Calculated properties

We ran DFT-r2SCAN on an O atom (bonded to 2 Ga and 1 Zn; 3.56 Å from the defect) at interstitial H (charge -1; as H on metal; nearest metals Ga at 1.7 Å, Zn at 1.8 Å, Ga at 2.9 Å, Zn at 2.9 Å and Ga at 3.2 Å) in amorphous InGaZnO4 (remark: such values missed their lab check; a learned potential made the glass; usually not the lowest form at this charge) and found that its ¹⁷O NMR quadrupolar coupling parameter C_Q is 4.37 MHz and its quadrupole asymmetry parameter η is 0.70.